{"formula": "orthorhombic CuMgO2", "sg": "Cmme, #67", "case": "uniaxially strained by -3% along [010]", "xc": "mBEEF", "electronic DOS in a window of about ±0.2 eV centered on the Fermi energy [states/eV per atom]": 0.246}
{"formula": "monoclinic Ga4Mo2Ti5Hf", "sg": "C2/m, #12", "xc": "r2SCAN", "remark": "without LO-TO splitting", "highest phonon wavenumber at q = 0 (without LO–TO splitting) [cm⁻¹]": 306}
{"formula": "hexagonal AlHg2", "sg": "P63mc, #186", "xc": "rMS-RPBEl", "ΔH_f [eV atom⁻¹]": 0.1}
{"formula": "monoclinic Tl3Ca3Se2SCl3", "sg": "Cm, #8", "xc": "LDA", "cell volume per atom [Å³/atom]": 27}
{"formula": "AlB2-type Ga2Ba", "xc": "r2SCAN", "electronic DOS in a window of about ±0.2 eV centered on the Fermi energy [states/eV per atom]": 0.555, "average v_F [10⁵ m/s]": 3.455, "orientationally averaged unscreened plasma frequency [eV]": 2.919, "in-plane Drude plasma frequency [eV]": 3.371, "unscreened plasma frequency along c [eV]": 1.684, "direction-averaged ρλ [10⁻¹⁶ Ω m²]": 26.30}
{"formula": "Nb5Al3", "sg": "Cmmm", "case": "on the lattice of Nb5In3", "xc": "optB88-vdW", "electronic DOS in a window of about ±0.2 eV centered on the Fermi energy [states/eV per atom]": 0.736}
{"formula": "tetragonal AgYSe2", "sg": "P-421m, #113", "xc": "GW (G0W0@r2SCAN)", "computed band-gap energy [eV]": 1.9}
{"formula": "La3FeO", "sg": "Pm-3m", "xc": "r2SCAN", "electronic DOS in a window of about ±0.4 eV centered on the Fermi energy [states/eV per atom]": 1.182, "spin polarization near the Fermi level [%]": -22.34, "largest atomic spin magnetic moment [Bohr magnetons]": 3.480}